Computed values

| compound | space group | theory | result |
|---|---|---|---|
| LaInAl | Pnma | r2SCAN | Drude plasma frequency 2.68 eV; Fermi-surface rms average of v_F 3.93 ×10⁵ m/s; ρ_0λ product 28.4 ×10⁻¹⁶ Ω m²; lowest plasma frequency ω_p 2.63 eV; highest plasma frequency ω_p in any direction 2.76 eV; product of resistivity and electron mean free path along the most favourable axis 27.2 ×10⁻¹⁶ Ω m² |
| Am2 I6 Tl1 | P-31m | r2SCAN+rVV10 | net spin moment 1.44 μB/atom |
| Li2 S4 Sc1 Y1 | P2/m | r2SCAN | hull distance 13 meV/atom; cohesion energy 4.95 eV atom⁻¹; density 2.99 g/cm^3 |
| C16H15N5O | P-1 | r2SCAN+rVV10 | formation energy -0.01 eV atom⁻¹ |
| Ba2 Br1 P7 | P21/m | r2SCAN+rVV10 shifted to the HSE06 gap | refractive index n (λ → ∞) 2.65; ε_∞ 7.00; refractive index at 589 nm 2.89; Δn(λ → ∞) 0.043; Δn at 589 nm 0.088; direct optical absorption onset E_onset at 1 μm⁻¹ 2.66 eV |
| Mg2 Zn1 Zr1 | Pmmm | r2SCAN | absorption cross section per unit volume of a small sphere in water from 400 to 700 nm 19 μm²/μm³; absorption cross section per unit volume of a small sphere in water from 700 to 1350 nm 5.9 μm²/μm³ |
| Cs2 F6 V1 | Immm | r2SCAN+U | bandgap pressure coefficient α_P -17.3 meV/GPa; calculated volume deformation potential of the band gap a_V 0.31 eV; calculated logarithmic volume derivative of the minimum direct bandgap 0.23 eV; logarithmic volume derivative of the magnetic moment 0.01; K 17.9 GPa |
| C4H10Cl4MoO2 | Cc | r2SCAN+rVV10 | O 2p electron count per atom (filled states) 4.2; DOS-weighted average of E − E_VBM over occupied O 2p states -5.73 eV; Cl 3p electron count per atom (filled states) 5.4; DOS-weighted average of E − E_VBM over occupied Cl 3p states -3.01 eV |
| Ca1 Nb1 O3 | R-3c | r2SCAN | NN Nb–O separation 2.03 Å; NN Ca–O separation 2.36 Å |
| Ge3 La2 Ni4 Pt1 | P-4m2 | r2SCAN | Pt 5d electron count per atom (filled states) 9.0; Pt 5d-band center vs. E_F (occupied states) -3.45 eV; Ge 4s electron count per atom (filled states) 1.4; Ge 4s-band center vs. E_F (occupied states) -9.02 eV; Ge 4p electron count per atom (filled states) 3.1; Ge 4p-band center vs. E_F (occupied states) -3.27 eV |
| Al1 Ba2 Te5 Y1 | Cmc21 | r2SCAN+rVV10 | bandgap pressure coefficient α_P -114 meV/GPa; calculated volume deformation potential of the band gap a_V 3.63 eV; calculated logarithmic volume derivative of the minimum direct bandgap 1.76 eV; K 31.8 GPa |
| C14H15FeNO2 | P21 | r2SCAN+rVV10 | volume per atom 8.7 A^3/atom |